Calculated properties

Task: estimate the r²SCAN+rVV10 result for the potassium gold iodide K₄AuI₃ (Cmmm, #65).
Answer: net moment 0.00 μB per atom

Q: What does r2SCAN give for wurtzite MgTe (P63mc)?
A: The net moment is 0.00 μB per atom.